Calculations on hexagonal NbTa₂C₃ (P6̄2m) with r2SCAN+rVV10 yield a density of states within about 0.4 eV of the Fermi level of 0.708 states/eV per atom.
With vdW-DF2, we obtain for orthorhombic TiHfSiGe (Pmma) ((2+2) SL) (remark: doubtful: it relaxed to a cell whose proportions differ from the given one's by over 8%) a density of states within about 0.4 eV of the Fermi level of 0.579 states/eV per atom.
Calculations on monoclinic CrVW₂N₄ (P2/m) ((1+1) SL) with PBEsol yield a density of states within about 0.4 eV of the Fermi level of 0.538 states/eV per atom.
With PBE+D3(BJ), we obtain for monoclinic ZrHfS₂Te₂ (Pm) a density of states within about 0.4 eV of the Fermi level of 0.195 states/eV per atom.
With PBEsol, we obtain for orthorhombic NiPdPtCo (Pmmm) a density of states within about 0.4 eV of the Fermi level of 1.371 states/eV per atom, a spin polarisation near the Fermi level of -59.00 % and a largest spin moment on one atom of 1.909 μB.
Calculations on hcp Mg (P63/mmc) with PBE yield a density of states within about 0.4 eV of the Fermi level of 0.404 states/eV per atom.
Calculations on trigonal Ta₂WNbS₃Te₃Se₂ (P3m1) ((2+2) SL) with r2SCAN yield a density of states within about 0.4 eV of the Fermi level of 0.586 states/eV per atom.
With PBEsol, we obtain for orthorhombic Zn₂NiPd (Pmmm) a density of states within about 0.4 eV of the Fermi level of 0.320 states/eV per atom.
With PBEsol, we obtain for trigonal Al₁₀WNb (P312) ((1+1) SL) (remark: doubtful) a density of states within about 0.4 eV of the Fermi level of 0.311 states/eV per atom.